LDA run on θ-Al₂O₃ (space group C2/m, monoclinic), (100) facet, film 17.2 angstroms in thickness finished: CBM depth below vacuum = 2.7 eV [measured: Al2O3 (amorphous): electron affinity = 3 eV]
r²SCAN run on YScAg₄ (space group P1̄, triclinic) finished: density of states within about 0.4 eV of the Fermi energy = 0.386 states/eV per atom
vdW-DF-C09 run on Ni3In (space group P63/mmc), Pt substituting for Ni, 1 in 18 (remark: doubtful) finished: total spin moment per cell = 2.684 μB
GGA-PBEsol run on FeIrGa (space group P-62m), neutral Fe vacancy, 27-atom cell, from the pure elements finished: ΔEf = 1.3 eV